{"formula": "gaseous TeCl(OSiMe3)", "case": "name: chloro(trimethylsiloxo)tellurium", "xc": "binary-encounter-Bethe (BEB) theory on Hartree-Fock orbitals with an ωB97M-V threshold", "remark": "not checked against measurements", "electron-impact ionization rate coefficient (Maxwellian electrons, kT = 2 eV) [m³/s]": 6.8e-16, "electron-impact ionization rate coefficient (Maxwellian electrons, kT = 3 eV) [m³/s]": 4.7e-15, "electron-impact ionization rate coefficient (Maxwellian electrons, kT = 5 eV) [m³/s]": 2.9e-14, "electron-impact ionization rate coefficient (Maxwellian electrons, kT = 10 eV) [m³/s]": 1.4e-13}
{"formula": "gaseous Al(SiH3)", "case": "name: (silyl)aluminium", "xc": "binary-encounter-Bethe (BEB) theory on G0W0 levels//ωB97X-D3(BJ)", "remark": "not checked against measurements", "electron-impact ionization rate coefficient (Maxwellian electrons, kT = 2 eV) [m³/s]": 1.1e-15, "electron-impact ionization rate coefficient (Maxwellian electrons, kT = 3 eV) [m³/s]": 5.7e-15, "electron-impact ionization rate coefficient (Maxwellian electrons, kT = 5 eV) [m³/s]": 2.6e-14, "electron-impact ionization rate coefficient (Maxwellian electrons, kT = 10 eV) [m³/s]": 9.7e-14}
{"formula": "gaseous Cu(OH)(Me-amd)", "case": "name: (N,N'-dimethylacetamidinato)(hydroxo)copper", "xc": "binary-encounter-Bethe (BEB) theory on G0W0 levels//ωB97X-D3(BJ)", "remark": "not checked against measurements", "electron-impact ionization rate coefficient (Maxwellian electrons, kT = 2 eV) [m³/s]": 5.9e-16, "electron-impact ionization rate coefficient (Maxwellian electrons, kT = 3 eV) [m³/s]": 4.1e-15, "electron-impact ionization rate coefficient (Maxwellian electrons, kT = 5 eV) [m³/s]": 2.5e-14, "electron-impact ionization rate coefficient (Maxwellian electrons, kT = 10 eV) [m³/s]": 1.3e-13}
{"formula": "gaseous Ru(C4H6)", "case": "name: (butadiene)ruthenium", "xc": "binary-encounter-Bethe (BEB) theory on G0W0 levels//ωB97X-D3(BJ)", "remark": "not checked against measurements", "electron-impact ionization rate coefficient (Maxwellian electrons, kT = 2 eV) [m³/s]": 2.3e-15, "electron-impact ionization rate coefficient (Maxwellian electrons, kT = 3 eV) [m³/s]": 1.1e-14, "electron-impact ionization rate coefficient (Maxwellian electrons, kT = 5 eV) [m³/s]": 4.7e-14, "electron-impact ionization rate coefficient (Maxwellian electrons, kT = 10 eV) [m³/s]": 1.8e-13}
{"formula": "gaseous Hf(NH3)", "case": "name: amminehafnium", "xc": "binary-encounter-Bethe (BEB) theory on Hartree-Fock orbitals with an ωB97M-V threshold", "remark": "not checked against measurements", "electron-impact ionization rate coefficient (Maxwellian electrons, kT = 2 eV) [m³/s]": 8.5e-15, "electron-impact ionization rate coefficient (Maxwellian electrons, kT = 3 eV) [m³/s]": 2.7e-14, "electron-impact ionization rate coefficient (Maxwellian electrons, kT = 5 eV) [m³/s]": 7.6e-14, "electron-impact ionization rate coefficient (Maxwellian electrons, kT = 10 eV) [m³/s]": 1.9e-13}
{"formula": "gaseous SbCl5", "case": "name: antimony pentachloride", "xc": "binary-encounter-Bethe (BEB) theory on G0W0 levels//ωB97X-D3(BJ)", "remark": "not checked against measurements", "electron-impact ionization rate coefficient (Maxwellian electrons, kT = 2 eV) [m³/s]": 3.1e-16, "electron-impact ionization rate coefficient (Maxwellian electrons, kT = 3 eV) [m³/s]": 3.3e-15, "electron-impact ionization rate coefficient (Maxwellian electrons, kT = 5 eV) [m³/s]": 2.5e-14, "electron-impact ionization rate coefficient (Maxwellian electrons, kT = 10 eV) [m³/s]": 1.4e-13}
{"formula": "gaseous Si(SiH3)Cl2", "case": "name: dichloro(silyl)silicon", "xc": "binary-encounter-Bethe (BEB) theory on G0W0 levels//ωB97X-D3(BJ)", "remark": "not checked against measurements", "electron-impact ionization rate coefficient (Maxwellian electrons, kT = 2 eV) [m³/s]": 4.3e-16, "electron-impact ionization rate coefficient (Maxwellian electrons, kT = 3 eV) [m³/s]": 3.5e-15, "electron-impact ionization rate coefficient (Maxwellian electrons, kT = 5 eV) [m³/s]": 2.2e-14, "electron-impact ionization rate coefficient (Maxwellian electrons, kT = 10 eV) [m³/s]": 1.1e-13}
{"formula": "gaseous Mg(NMe2)(OH)", "case": "name: (dimethylamido)(hydroxo)magnesium", "xc": "binary-encounter-Bethe (BEB) theory on G0W0 levels//ωB97X-D3(BJ)", "remark": "not checked against measurements", "electron-impact ionization rate coefficient (Maxwellian electrons, kT = 2 eV) [m³/s]": 6.4e-16, "electron-impact ionization rate coefficient (Maxwellian electrons, kT = 3 eV) [m³/s]": 4e-15, "electron-impact ionization rate coefficient (Maxwellian electrons, kT = 5 eV) [m³/s]": 2.2e-14, "electron-impact ionization rate coefficient (Maxwellian electrons, kT = 10 eV) [m³/s]": 1e-13}
{"formula": "gaseous Rh(iPr-amd)(CO)", "case": "name: carbonyl(N,N'-diisopropylacetamidinato)rhodium", "xc": "binary-encounter-Bethe (BEB) theory on G0W0 levels//ωB97X-D3(BJ)", "remark": "not checked against measurements", "electron-impact ionization rate coefficient (Maxwellian electrons, kT = 2 eV) [m³/s]": 2e-15, "electron-impact ionization rate coefficient (Maxwellian electrons, kT = 3 eV) [m³/s]": 1.1e-14, "electron-impact ionization rate coefficient (Maxwellian electrons, kT = 5 eV) [m³/s]": 6e-14, "electron-impact ionization rate coefficient (Maxwellian electrons, kT = 10 eV) [m³/s]": 2.8e-13}
{"formula": "gaseous GaClI", "case": "name: chloroiodogallium", "xc": "binary-encounter-Bethe (BEB) theory on G0W0 levels//ωB97X-D3(BJ)", "remark": "not checked against measurements", "electron-impact ionization rate coefficient (Maxwellian electrons, kT = 2 eV) [m³/s]": 5.4e-16, "electron-impact ionization rate coefficient (Maxwellian electrons, kT = 3 eV) [m³/s]": 4e-15, "electron-impact ionization rate coefficient (Maxwellian electrons, kT = 5 eV) [m³/s]": 2.3e-14, "electron-impact ionization rate coefficient (Maxwellian electrons, kT = 10 eV) [m³/s]": 1e-13}
{"formula": "gaseous GeCl3(OSiH3)", "case": "name: trichloro(siloxy)germane", "xc": "binary-encounter-Bethe (BEB) theory on Hartree-Fock orbitals with an ωB97M-V threshold", "remark": "not checked against measurements", "electron-impact ionization rate coefficient (Maxwellian electrons, kT = 2 eV) [m³/s]": 1.7e-16}
{"formula": "gaseous Rh(hfac)(CO)2", "case": "name: dicarbonyl(hexafluoroacetylacetonato)rhodium", "xc": "binary-encounter-Bethe (BEB) theory on G0W0 levels//ωB97X-D3(BJ)", "remark": "not checked against measurements", "electron-impact ionization rate coefficient (Maxwellian electrons, kT = 2 eV) [m³/s]": 4.8e-16, "electron-impact ionization rate coefficient (Maxwellian electrons, kT = 3 eV) [m³/s]": 3.8e-15, "electron-impact ionization rate coefficient (Maxwellian electrons, kT = 5 eV) [m³/s]": 2.6e-14, "electron-impact ionization rate coefficient (Maxwellian electrons, kT = 10 eV) [m³/s]": 1.6e-13}
{"formula": "gaseous As(OEt)2", "case": "name: diethoxoarsenic", "xc": "binary-encounter-Bethe (BEB) theory on G0W0 levels//ωB97X-D3(BJ)", "remark": "not checked against measurements", "electron-impact ionization rate coefficient (Maxwellian electrons, kT = 2 eV) [m³/s]": 5.4e-16, "electron-impact ionization rate coefficient (Maxwellian electrons, kT = 3 eV) [m³/s]": 3.9e-15, "electron-impact ionization rate coefficient (Maxwellian electrons, kT = 5 eV) [m³/s]": 2.5e-14, "electron-impact ionization rate coefficient (Maxwellian electrons, kT = 10 eV) [m³/s]": 1.3e-13}
{"formula": "gaseous ZnCl(OSiH3)", "case": "name: chloro(siloxo)zinc", "xc": "binary-encounter-Bethe (BEB) theory on G0W0 levels//ωB97X-D3(BJ)", "remark": "not checked against measurements", "electron-impact ionization rate coefficient (Maxwellian electrons, kT = 2 eV) [m³/s]": 1.8e-16, "electron-impact ionization rate coefficient (Maxwellian electrons, kT = 3 eV) [m³/s]": 1.8e-15, "electron-impact ionization rate coefficient (Maxwellian electrons, kT = 5 eV) [m³/s]": 1.4e-14, "electron-impact ionization rate coefficient (Maxwellian electrons, kT = 10 eV) [m³/s]": 7.5e-14}
{"formula": "gaseous GeCl(NH2)", "case": "name: amidochlorogermanium", "xc": "binary-encounter-Bethe (BEB) theory on G0W0 levels//ωB97X-D3(BJ)", "remark": "not checked against measurements", "electron-impact ionization rate coefficient (Maxwellian electrons, kT = 2 eV) [m³/s]": 3.2e-16, "electron-impact ionization rate coefficient (Maxwellian electrons, kT = 3 eV) [m³/s]": 2.6e-15, "electron-impact ionization rate coefficient (Maxwellian electrons, kT = 5 eV) [m³/s]": 1.6e-14, "electron-impact ionization rate coefficient (Maxwellian electrons, kT = 10 eV) [m³/s]": 7.8e-14}
{"formula": "gaseous AlH2(OSiMe3)", "case": "name: dihydrido(trimethylsiloxo)aluminium", "xc": "binary-encounter-Bethe (BEB) theory on G0W0 levels//ωB97X-D3(BJ)", "remark": "not checked against measurements", "electron-impact ionization rate coefficient (Maxwellian electrons, kT = 2 eV) [m³/s]": 3.3e-16, "electron-impact ionization rate coefficient (Maxwellian electrons, kT = 3 eV) [m³/s]": 3.2e-15, "electron-impact ionization rate coefficient (Maxwellian electrons, kT = 5 eV) [m³/s]": 2.3e-14, "electron-impact ionization rate coefficient (Maxwellian electrons, kT = 10 eV) [m³/s]": 1.3e-13}
{"formula": "gaseous Rh(iPr-amd)(CO)2", "case": "name: dicarbonyl(N,N'-diisopropylacetamidinato)rhodium", "xc": "binary-encounter-Bethe (BEB) theory on G0W0 levels//ωB97X-D3(BJ)", "remark": "not checked against measurements", "electron-impact ionization rate coefficient (Maxwellian electrons, kT = 2 eV) [m³/s]": 1.5e-15, "electron-impact ionization rate coefficient (Maxwellian electrons, kT = 3 eV) [m³/s]": 9.6e-15, "electron-impact ionization rate coefficient (Maxwellian electrons, kT = 5 eV) [m³/s]": 5.6e-14, "electron-impact ionization rate coefficient (Maxwellian electrons, kT = 10 eV) [m³/s]": 2.8e-13}
{"formula": "gaseous 4-CF3C6H4NH2", "case": "name: 4-(trifluoromethyl)aniline", "xc": "binary-encounter-Bethe (BEB) theory on G0W0 levels//ωB97X-D3(BJ)", "remark": "not checked against measurements", "electron-impact ionization rate coefficient (Maxwellian electrons, kT = 2 eV) [m³/s]": 5.4e-16, "electron-impact ionization rate coefficient (Maxwellian electrons, kT = 3 eV) [m³/s]": 3.8e-15, "electron-impact ionization rate coefficient (Maxwellian electrons, kT = 5 eV) [m³/s]": 2.4e-14, "electron-impact ionization rate coefficient (Maxwellian electrons, kT = 10 eV) [m³/s]": 1.3e-13}
{"formula": "gaseous TeH(NHtBu)", "case": "name: (tert-butylamido)hydridotellurium", "xc": "binary-encounter-Bethe (BEB) theory on Hartree-Fock orbitals with an ωB97M-V threshold", "remark": "not checked against measurements", "electron-impact ionization rate coefficient (Maxwellian electrons, kT = 2 eV) [m³/s]": 7.8e-16, "electron-impact ionization rate coefficient (Maxwellian electrons, kT = 3 eV) [m³/s]": 5e-15, "electron-impact ionization rate coefficient (Maxwellian electrons, kT = 5 eV) [m³/s]": 2.8e-14, "electron-impact ionization rate coefficient (Maxwellian electrons, kT = 10 eV) [m³/s]": 1.3e-13}
{"formula": "gaseous Ti(NEt2)2", "case": "name: bis(diethylamido)titanium", "xc": "binary-encounter-Bethe (BEB) theory on G0W0 levels//ωB97X-D3(BJ)", "remark": "not checked against measurements", "electron-impact ionization rate coefficient (Maxwellian electrons, kT = 2 eV) [m³/s]": 2.2e-15, "electron-impact ionization rate coefficient (Maxwellian electrons, kT = 3 eV) [m³/s]": 1.2e-14, "electron-impact ionization rate coefficient (Maxwellian electrons, kT = 5 eV) [m³/s]": 5.8e-14, "electron-impact ionization rate coefficient (Maxwellian electrons, kT = 10 eV) [m³/s]": 2.6e-13}
{"formula": "gaseous ZnMeI", "case": "name: iodo(methyl)zinc", "xc": "binary-encounter-Bethe (BEB) theory on G0W0 levels//ωB97X-D3(BJ)", "remark": "not checked against measurements", "electron-impact ionization rate coefficient (Maxwellian electrons, kT = 2 eV) [m³/s]": 5.2e-16, "electron-impact ionization rate coefficient (Maxwellian electrons, kT = 3 eV) [m³/s]": 3.8e-15, "electron-impact ionization rate coefficient (Maxwellian electrons, kT = 5 eV) [m³/s]": 2.1e-14, "electron-impact ionization rate coefficient (Maxwellian electrons, kT = 10 eV) [m³/s]": 9.6e-14}
{"formula": "gaseous SiCl3I", "case": "name: trichloroiodosilane", "xc": "binary-encounter-Bethe (BEB) theory on G0W0 levels//ωB97X-D3(BJ)", "remark": "not checked against measurements", "electron-impact ionization rate coefficient (Maxwellian electrons, kT = 2 eV) [m³/s]": 4.2e-16, "electron-impact ionization rate coefficient (Maxwellian electrons, kT = 3 eV) [m³/s]": 3.8e-15, "electron-impact ionization rate coefficient (Maxwellian electrons, kT = 5 eV) [m³/s]": 2.6e-14, "electron-impact ionization rate coefficient (Maxwellian electrons, kT = 10 eV) [m³/s]": 1.3e-13}
{"formula": "gaseous SbF5", "case": "name: antimony pentafluoride", "xc": "binary-encounter-Bethe (BEB) theory on Hartree-Fock orbitals with an ωB97M-V threshold", "remark": "not checked against measurements; its ionization threshold is unsure", "electron-impact ionization rate coefficient (Maxwellian electrons, kT = 2 eV) [m³/s]": 7.1e-18, "electron-impact ionization rate coefficient (Maxwellian electrons, kT = 3 eV) [m³/s]": 1.6e-16, "electron-impact ionization rate coefficient (Maxwellian electrons, kT = 5 eV) [m³/s]": 2.5e-15}
{"formula": "gaseous GeF", "case": "name: fluorogermylidyne radical", "xc": "binary-encounter-Bethe (BEB) theory on G0W0 levels//ωB97X-D3(BJ)", "remark": "not checked against measurements", "electron-impact ionization rate coefficient (Maxwellian electrons, kT = 2 eV) [m³/s]": 4.5e-16, "electron-impact ionization rate coefficient (Maxwellian electrons, kT = 3 eV) [m³/s]": 2.3e-15, "electron-impact ionization rate coefficient (Maxwellian electrons, kT = 5 eV) [m³/s]": 1e-14, "electron-impact ionization rate coefficient (Maxwellian electrons, kT = 10 eV) [m³/s]": 4e-14}
{"formula": "gaseous RuBr(CO)4", "case": "name: bromotetracarbonylruthenium", "xc": "binary-encounter-Bethe (BEB) theory on G0W0 levels//ωB97X-D3(BJ)", "remark": "not checked against measurements", "electron-impact ionization rate coefficient (Maxwellian electrons, kT = 2 eV) [m³/s]": 8e-16, "electron-impact ionization rate coefficient (Maxwellian electrons, kT = 3 eV) [m³/s]": 5.4e-15, "electron-impact ionization rate coefficient (Maxwellian electrons, kT = 5 eV) [m³/s]": 3.1e-14, "electron-impact ionization rate coefficient (Maxwellian electrons, kT = 10 eV) [m³/s]": 1.5e-13}
{"formula": "gaseous dmamp", "case": "name: 1-dimethylamino-2-methyl-2-propoxyl radical", "xc": "binary-encounter-Bethe (BEB) theory on Hartree-Fock orbitals with an ωB97M-V threshold", "remark": "not checked against measurements", "electron-impact ionization rate coefficient (Maxwellian electrons, kT = 2 eV) [m³/s]": 4.3e-16}
{"formula": "gaseous MoH2Cl3", "case": "name: trichlorodihydridomolybdenum", "xc": "binary-encounter-Bethe (BEB) theory on G0W0 levels//ωB97X-D3(BJ)", "remark": "not checked against measurements", "electron-impact ionization rate coefficient (Maxwellian electrons, kT = 2 eV) [m³/s]": 3.7e-16, "electron-impact ionization rate coefficient (Maxwellian electrons, kT = 3 eV) [m³/s]": 3.3e-15, "electron-impact ionization rate coefficient (Maxwellian electrons, kT = 5 eV) [m³/s]": 2.3e-14, "electron-impact ionization rate coefficient (Maxwellian electrons, kT = 10 eV) [m³/s]": 1.2e-13}
{"formula": "gaseous [ZnCl2]2", "case": "name: zinc dichloride dimer", "xc": "binary-encounter-Bethe (BEB) theory on G0W0 levels//ωB97X-D3(BJ)", "remark": "not checked against measurements", "electron-impact ionization rate coefficient (Maxwellian electrons, kT = 2 eV) [m³/s]": 2.6e-16, "electron-impact ionization rate coefficient (Maxwellian electrons, kT = 3 eV) [m³/s]": 2.7e-15, "electron-impact ionization rate coefficient (Maxwellian electrons, kT = 5 eV) [m³/s]": 2e-14, "electron-impact ionization rate coefficient (Maxwellian electrons, kT = 10 eV) [m³/s]": 1.1e-13}
{"formula": "gaseous SiMe2(OH)2", "case": "name: dihydroxydimethylsilane", "xc": "binary-encounter-Bethe (BEB) theory on G0W0 levels//ωB97X-D3(BJ)", "remark": "not checked against measurements", "electron-impact ionization rate coefficient (Maxwellian electrons, kT = 2 eV) [m³/s]": 1.6e-16, "electron-impact ionization rate coefficient (Maxwellian electrons, kT = 3 eV) [m³/s]": 1.7e-15, "electron-impact ionization rate coefficient (Maxwellian electrons, kT = 5 eV) [m³/s]": 1.4e-14, "electron-impact ionization rate coefficient (Maxwellian electrons, kT = 10 eV) [m³/s]": 8.2e-14}
{"formula": "gaseous InF(OH)", "case": "name: fluoro(hydroxo)indium", "xc": "binary-encounter-Bethe (BEB) theory on G0W0 levels//ωB97X-D3(BJ)", "remark": "not checked against measurements", "electron-impact ionization rate coefficient (Maxwellian electrons, kT = 2 eV) [m³/s]": 1.4e-16, "electron-impact ionization rate coefficient (Maxwellian electrons, kT = 3 eV) [m³/s]": 1.2e-15, "electron-impact ionization rate coefficient (Maxwellian electrons, kT = 5 eV) [m³/s]": 8.1e-15, "electron-impact ionization rate coefficient (Maxwellian electrons, kT = 10 eV) [m³/s]": 4.4e-14}
{"formula": "gaseous SiH2F(NsBu2)", "case": "name: (di-sec-butylamino)fluorosilane", "xc": "binary-encounter-Bethe (BEB) theory on G0W0 levels//ωB97X-D3(BJ)", "remark": "not checked against measurements", "electron-impact ionization rate coefficient (Maxwellian electrons, kT = 2 eV) [m³/s]": 5.2e-16, "electron-impact ionization rate coefficient (Maxwellian electrons, kT = 3 eV) [m³/s]": 4.7e-15, "electron-impact ionization rate coefficient (Maxwellian electrons, kT = 5 eV) [m³/s]": 3.4e-14, "electron-impact ionization rate coefficient (Maxwellian electrons, kT = 10 eV) [m³/s]": 1.9e-13}
{"formula": "gaseous Zr(NH2)", "case": "name: amidozirconium", "xc": "binary-encounter-Bethe (BEB) theory on G0W0 levels//ωB97X-D3(BJ)", "remark": "not checked against measurements; a ground state's spin is unsure", "electron-impact ionization rate coefficient (Maxwellian electrons, kT = 2 eV) [m³/s]": 3.4e-15, "electron-impact ionization rate coefficient (Maxwellian electrons, kT = 3 eV) [m³/s]": 1.3e-14, "electron-impact ionization rate coefficient (Maxwellian electrons, kT = 5 eV) [m³/s]": 4.3e-14, "electron-impact ionization rate coefficient (Maxwellian electrons, kT = 10 eV) [m³/s]": 1.3e-13}